Simulation summary

Task: estimate the DFT (PBEsol) result for cubic aluminium antimonide (under uniaxial strain of +3% in the [001] direction).
Answer: min. optical phonon freq. at Γ (imag. as negative) 305.7 1/cm